formula, space group, method, Im ε_inter at ħω = 3 eV, Im ε_inter at ħω = 5 eV
Ba2O6ReTm, Fm-3m, r²SCAN, 0.04, 4.1